First-principles data

At the DFT-PBEsol level, a (100)-oriented surface of As2 Cu1 Lu1 (space group P4/nmm) (7.6-Å-thick slab) shows an E$_{surf}$ of 1.3 J/m^2.